Computed values

SrBe2N2 (space group I4/mcm), (100) surface, 11.2 Å film
functional: r²SCAN
surface energy per unit area: 2.2 J/m²

Ca₂ZnGa₆ (space group #12), (110) surface, film thickness 5.0 Å
functional: r²SCAN
calculated energy gap: 0.0 eV

YGaAl₆N₈ (space group #111), Ca substituting for Y (Ca_Y), substitution level 1/4
functional: PET-OMat-S (machine-learned potential)
substitution energy E_sub: 2.2 eV

YRhBC (space group #129), neutral C on the B site (C_B), 32-atom simulation cell, with respect to the elemental phases
functional: HSE
remark: doubtful: it includes the strain energy of another functional's geometry
defect formation energy: 0.7 eV

Hf5Sb3 (space group Fmmm), neutral H interstitial, 32-atom cell, Hf-rich
functional: MACE-MPA-0 (machine-learned potential)
defect formation energy: -0.6 eV

Ba₂NbIrO₆ (space group #225), Bi substituting for Ba (Bi_Ba), substitution level 1/8
functional: GGA-PBEsol
calculated largest spacing between adjacent energy levels near the Fermi level: 1.157 eV
calculated gap between the highest occupied and lowest unoccupied levels: 0.000 eV

YNbAsO (space group #129), (100) surface, film thickness 3.9 Å
functional: r²SCAN
workfunction: 4.3 eV

EuFe₂Si₂ (space group #139)
functional: r²SCAN
remark: doubtful: it relaxed to a cell whose proportions differ from the given one's by over 8%
density of states N(E) averaged over approximately EF ± 0.4 eV: 1.521 states/eV per atom
spin polarization P close to the Fermi level: 62.81 %
polycrystalline shear modulus in the Voigt-Reuss-Hill approximation: 61.22 GPa
E_VRH: 152.5 GPa
largest on-site spin moment: 6.643 μB
VRH Poisson's ratio: 0.245

Cs₂SeS₂ (space group #36)
functional: HSE
calculated energy gap: 2.2 eV

Zr₄SeS₃ (space group #107)
functional: r²SCAN
volume per atom: 19 Å³/atom

CdHgZn₆Se₈ (space group #111), neutral Se vacancy (V_Se) (next to 1 Cd and 3 Zn), 32-atom simulation cell, with respect to the elemental phases
functional: PET-OMAD-S (machine-learned potential)
defect formation energy: 2.9 eV

YVN₂ (space group #194), (112̄0) surface, film thickness 7.7 Å
functional: GGA-PBEsol
remark: doubtful
surface energy per unit area: 2.3 J/m²

Bi₃GaO₆ (space group #14), (001) surface, film thickness 4.1 Å
functional: GGA-PBEsol
remark: doubtful: the cell's symmetry or starting geometry may have kept it from a lower structure
surface energy per unit area: 0.9 J/m²

Ti₂WAl (space group #225), neutral W vacancy (V_W), 32 atoms/cell
functional: r²SCAN
average outward displacement of the defect's nearest neighbors: -0.060 angstrom
largest host-atom relaxation distance: 0.082 angstrom

YScPd₂Ga₂ (space group #164), (112̄0) surface, film thickness 8.8 Å
functional: DFT-LDA
remark: doubtful: it includes the strain energy of another functional's geometry
surface energy per unit area: 1.7 J/m²

BiRhF₆ (space group #148), Si substituting for Bi (Si_Bi), substitution level 1/4
functional: r²SCAN+D3(BJ)
net spin magnetisation per cell: 1 μB
largest on-site spin moment: 0.265 μB